Simulation summary

We ran r2SCAN shifted to the HSE06 gap on Ba5(O2)(PO4)3 (P63/m) and found that its calculated onset above band gap is 0.43 eV, its onset of direct absorption at 10 per μm is 7.32 eV, its direct absorption at 589 nm is 0.00 per μm and its efficiency of an ideal solar cell 0.5 μm thick by direct absorption is 2.0 %.
We ran r2SCAN+U shifted to the HSE06 gap on Sr₂ZnNi₂(PO₄)₄ (P1) and found that its calculated onset above band gap is 0.07 eV, its onset of direct absorption at 10 per μm is 1.49 eV, its direct absorption at 589 nm is 16 per μm and its efficiency of an ideal solar cell 0.5 μm thick by direct absorption is 30.8 %.
We ran r2SCAN+rVV10 shifted to the HSE06 gap on PtBr2 (R-3m) and found that its calculated onset above band gap is 0.18 eV, its onset of direct absorption at 10 per μm is 3.15 eV, its direct absorption at 589 nm is 0.00 per μm and its efficiency of an ideal solar cell 0.5 μm thick by direct absorption is 6.3 %.
We ran r2SCAN+rVV10 shifted to the HSE06 gap on KAgS2 (C2/c) and found that its calculated onset above band gap is 0.26 eV, its onset of direct absorption at 10 per μm is 3.01 eV, its direct absorption at 589 nm is 0.00 per μm and its efficiency of an ideal solar cell 0.5 μm thick by direct absorption is 11.0 %.
When CdInCrS₄ (Imma) is calculated with r2SCAN shifted to the HSE06 gap, the calculated onset above band gap is 0.33 eV, the onset of direct absorption at 10 per μm is 3.06 eV, the direct absorption at 589 nm is 0.00 per μm and the efficiency of an ideal solar cell 0.5 μm thick by direct absorption is 7.7 %.
We ran r2SCAN shifted to the HSE06 gap on calcium metaplumbate (Pnma) and found that its calculated onset above band gap is 0.39 eV, its onset of direct absorption at 10 per μm is 2.62 eV, its direct absorption at 589 nm is 1.1 per μm and its efficiency of an ideal solar cell 0.5 μm thick by direct absorption is 16.2 %.
When Na2PbThSe4 (P2/m) is calculated with r2SCAN+rVV10 shifted to the HSE06 gap, the calculated onset above band gap is 0.97 eV, the onset of direct absorption at 10 per μm is 3.31 eV, the direct absorption at 589 nm is 0.00 per μm and the efficiency of an ideal solar cell 0.5 μm thick by direct absorption is 4.8 %.
When Rb3BiNp2Te6 (C2/m) is calculated with r2SCAN+rVV10 shifted to the HSE06 gap, the calculated onset above band gap is 0.06 eV, the onset of direct absorption at 10 per μm is 2.42 eV, the direct absorption at 589 nm is 0.00 per μm and the efficiency of an ideal solar cell 0.5 μm thick by direct absorption is 14.7 %.